Simulation summary

compound	space group	method	mean Bader charge on barium atoms [e]	mean Bader charge on silicon atoms [e]	mean Bader charge on oxygen atoms [e]	mean Bader charge on nitrogen atoms [e]
BaSi2O2N2	Pbcn	r2SCAN	1.62	3.23	-1.62	-2.41